At the WC level, SnHfZn2O6 [R3, rhombohedral] shows a ΔH_mix relative to ZnSnO3 (R-3) and ZnHfO3 (R-3) of 21.67 meV/atom.